PtTi (Cmcm, #63); r2SCAN; plasma frequency: 3.04 eV; RMS Fermi velocity: 4.87 ×10⁵ m/s; ρλ: 27.6 ×10⁻¹⁶ Ω m²; minimum plasma frequency: 1.75 eV; max. plasma freq.: 4.11 eV; figure of merit ρλ along the optimal transport axis: 16.3 ×10⁻¹⁶ Ω m²
GaY2Zn (P4/mmm, #123); r2SCAN; plasma frequency: 4.19 eV; RMS Fermi velocity: 4.80 ×10⁵ m/s; ρλ: 15.1 ×10⁻¹⁶ Ω m²; minimum plasma frequency: 4.16 eV; max. plasma freq.: 4.23 eV; figure of merit ρλ along the optimal transport axis: 15.1 ×10⁻¹⁶ Ω m²
Cu2InZn (P4/mmm, #123); r2SCAN; plasma frequency: 7.87 eV; RMS Fermi velocity: 14.4 ×10⁵ m/s; ρλ: 11.7 ×10⁻¹⁶ Ω m²; minimum plasma frequency: 6.66 eV; max. plasma freq.: 8.40 eV; figure of merit ρλ along the optimal transport axis: 10.4 ×10⁻¹⁶ Ω m²
GdLaTl6 (P4/mmm, #123); r2SCAN; plasma frequency: 4.88 eV; RMS Fermi velocity: 7.15 ×10⁵ m/s; ρλ: 16.3 ×10⁻¹⁶ Ω m²; minimum plasma frequency: 4.81 eV; max. plasma freq.: 4.91 eV; figure of merit ρλ along the optimal transport axis: 15.8 ×10⁻¹⁶ Ω m²
GaMnRuTi (F-43m, #216); r2SCAN; plasma frequency: 1.23 eV; RMS Fermi velocity: 1.45 ×10⁵ m/s; ρλ: 50.4 ×10⁻¹⁶ Ω m²
ZrCu6Al6 (Immm); r2SCAN; plasma frequency: 4.95 eV; RMS Fermi velocity: 6.20 ×10⁵ m/s; ρλ: 13.8 ×10⁻¹⁶ Ω m²; minimum plasma frequency: 4.54 eV; max. plasma freq.: 5.67 eV; figure of merit ρλ along the optimal transport axis: 10.6 ×10⁻¹⁶ Ω m²
Ti3Zn4Zr (P4/mmm, #123); r2SCAN; plasma frequency: 1.42 eV; RMS Fermi velocity: 2.61 ×10⁵ m/s; ρλ: 67.4 ×10⁻¹⁶ Ω m²; minimum plasma frequency: 1.41 eV; max. plasma freq.: 1.42 eV; figure of merit ρλ along the optimal transport axis: 63.7 ×10⁻¹⁶ Ω m²
AlGaPt2Sr2 (Ibam, #72); r2SCAN; plasma frequency: 4.59 eV; RMS Fermi velocity: 5.61 ×10⁵ m/s; ρλ: 14.2 ×10⁻¹⁶ Ω m²; minimum plasma frequency: 2.14 eV; max. plasma freq.: 5.44 eV; figure of merit ρλ along the optimal transport axis: 10.4 ×10⁻¹⁶ Ω m²
S4Ti3 (Cmmm, #65); r2SCAN; plasma frequency: 3.03 eV; RMS Fermi velocity: 3.21 ×10⁵ m/s; ρλ: 18.8 ×10⁻¹⁶ Ω m²; minimum plasma frequency: 2.45 eV; max. plasma freq.: 3.49 eV; figure of merit ρλ along the optimal transport axis: 14.5 ×10⁻¹⁶ Ω m²
OTi3Zn (Cmcm, #63); r2SCAN; plasma frequency: 3.35 eV; RMS Fermi velocity: 3.08 ×10⁵ m/s; ρλ: 13.8 ×10⁻¹⁶ Ω m²; minimum plasma frequency: 2.01 eV; max. plasma freq.: 4.79 eV; figure of merit ρλ along the optimal transport axis: 7.04 ×10⁻¹⁶ Ω m²
Cu2Ga3Y2 (Cmcm, #63); r2SCAN; plasma frequency: 3.36 eV; RMS Fermi velocity: 3.84 ×10⁵ m/s; ρλ: 18.4 ×10⁻¹⁶ Ω m²; minimum plasma frequency: 3.12 eV; max. plasma freq.: 3.73 eV; figure of merit ρλ along the optimal transport axis: 15.5 ×10⁻¹⁶ Ω m²
Cu2Nb3S6 (P3m1, #156); r2SCAN+rVV10; plasma frequency: 2.10 eV; RMS Fermi velocity: 2.80 ×10⁵ m/s; ρλ: 33.9 ×10⁻¹⁶ Ω m²; minimum plasma frequency: 0.21 eV; max. plasma freq.: 2.56 eV; figure of merit ρλ along the optimal transport axis: 22.7 ×10⁻¹⁶ Ω m²